Simulation summary

Calculations on Mg2CoCl6 (P-31m) with r2SCAN+U+rVV10 yield a formation energy of -1.8 eV per atom.
With r2SCAN+rVV10, we obtain for C7H5ClO2Os (P2_1/c, No. 14) a formation energy of -0.3 eV per atom.